DFT results

Calculations on the (100) surface of PtCu in C2/m (14.6 Å film) with r2SCAN yield a surface energy per unit area of 2.0 J/m².
Calculations on the (001) surface of Ti3Sn in Cmcm (9.4 Å film) with PBE (remark: doubtful: it includes the strain energy of another functional's geometry) yield a surface energy per unit area of 1.5 J/m².
Calculations on the (101) surface of anti-ThCr2Si2-type Ce2BiO2 in I4/mmm (7.7 Å film) with PBE yield a surface energy per unit area of 0.8 J/m².
Calculations on the As1 Fe1 S1(100) surface in #14 (film 5.2 angstroms in thickness) with PBE (remark: doubtful: it includes the strain energy of another functional's geometry) yield a surface energy per unit area of 1.1 J/m².
Calculations on the Al1 C2 V1(11-20) surface in #186 (film 4.9 angstroms in thickness) with PBEsol yield a surface energy per unit area of 2.3 J/m².
Calculations on the (100) surface of Sc3CoC4 in Immm (8.5 Å film) with SevenNet-0 (machine-learned potential) yield a surface energy per unit area of 1.8 J/m².
Calculations on the Au2 O3(010) surface in #43 (film 13.0 angstroms in thickness) with PBEsol (remark: doubtful: it includes the strain energy of another functional's geometry) yield a surface energy per unit area of 1.5 J/m².
With PET-MAD-S 1.6 (machine-learned potential), we obtain for the Pd1 Pt1 Si2(010) surface in #11 (film 3.6 angstroms in thickness) a surface energy per unit area of 1.3 J/m².
Calculations on a (001) slab of ferrite (Fe) (film 8.5 angstroms in thickness) with r2SCAN (remark: doubtful: it includes the strain energy of another functional's geometry) yield a surface energy per unit area of 2.3 J/m². Measurements on Fe (α (bcc), Im-3m) find a mean surface energy of 2.2 J/m².
Calculations on the N1 Re2(10-10) surface in #194 (film 4.9 angstroms in thickness) with PBEsol yield a surface energy per unit area of 2.1 J/m².
With PBEsol, we obtain for the (110) surface of CoNbO4 in C2/m (3.6 Å film) a surface energy per unit area of 0.8 J/m².
With MACE-MPA-0 (machine-learned potential), we obtain for the D022 VAl3(100) surface (film 5.6 angstroms in thickness) a surface energy per unit area of 1.7 J/m².
With PBEsol, we obtain for the Ge1 Hf1 O4(100) surface in #65 (film 6.5 angstroms in thickness) a surface energy per unit area of 0.8 J/m².
Calculations on the C1 N1 V2(110) surface in #123 (film 6.2 angstroms in thickness) with MACE-MPA-0 (machine-learned potential) yield a surface energy per unit area of 1.2 J/m².
With r2SCAN, we obtain for the Ba1 Mo1 S4(001) surface in #88 (film 16.2 angstroms in thickness) a surface energy per unit area of 0.2 J/m².
Calculations on the (001) surface of rammelsbergite (NiAs2) in Pnnm (7.1 Å film) with PBEsol yield a surface energy per unit area of 1.2 J/m².
Calculations on the F3 Lu1(0001) surface in #165 (film 3.4 angstroms in thickness) with PBEsol yield a surface energy per unit area of 0.5 J/m².
With PBE, we obtain for the Ge2 La1 Ti1(001) surface in #63 (film 4.1 angstroms in thickness) (remark: doubtful: it includes the strain energy of another functional's geometry) a surface energy per unit area of 1.2 J/m².
With PET-OMat-S (machine-learned potential), we obtain for the C2 Ca1(001) surface in #139 (film 15.8 angstroms in thickness) a surface energy per unit area of 0.7 J/m².
Calculations on the T′-La2CuO4(100) surface in #139 (film 8.0 angstroms in thickness) with MACE-MPA-0 (machine-learned potential) yield a surface energy per unit area of 0.9 J/m².
With PBE, we obtain for the PbFCl-type ZrOS(100) surface (film 7.2 angstroms in thickness) a surface energy per unit area of 0.8 J/m².
With PBEsol, we obtain for the ordered Li3Sb0.5As0.5(10-10) surface in #166 (film 5.2 angstroms in thickness) a surface energy per unit area of 0.9 J/m².
With PBE, we obtain for the C1 In2 N1(11-20) surface in #166 (film 10.0 angstroms in thickness) a surface energy per unit area of 1.2 J/m².
With PBE+D3(BJ), we obtain for the rutile SnO2(100) surface (film 7.2 angstroms in thickness) a surface energy per unit area of 1.4 J/m².